Calculated properties

Ru atom migration along the coincidence-matched Cu(111)/TiN(111) heterointerface with Ti-terminated TiN, matched at 4:3 surface cells, rotated by 30°, TiN strained by -2.4% and -2.4% by DFT-r2SCAN (remark: this method missed its lab check; an idealized interface) -> energy barrier for migration along [1̄01] of the pair formed by Ru on a Cu site and a Cu vacancy 0.76 eV, energy barrier for migration along [12̄1] of the pair formed by Ru on a Cu site and a Cu vacancy 0.76 eV